- VMo (space group Fd-3m), (110) surface, 10.8 Å film: PBEsol surface energy γ 3.00 J m-2
- Sc₃CoIn(101̄0) (space group P6₃/mmc), 11.8 Å thick: r2SCAN surface energy γ 1.00 J m-2
- RbPtO6I (space group P312), (11-20) surface, 10.4 Å film: PBEsol surface energy γ 0.90 J m-2
- CoCrAs₂(100) (space group Pmn2₁), 6.9 Å thick: HSE06 (remark: doubtful: it includes the strain energy of another functional's geometry) surface energy γ 1.31 J m-2